First-principles data

Calculations on Heusler Co2MnGe (110) on top of cubic AlP (110) with r²SCAN+rVV10 with HSE06 band edges (remark: this method failed a lab check: a barrier's change between two metals on one substrate) yield a φBn of 0.297 eV and a φBp of 1.97 eV.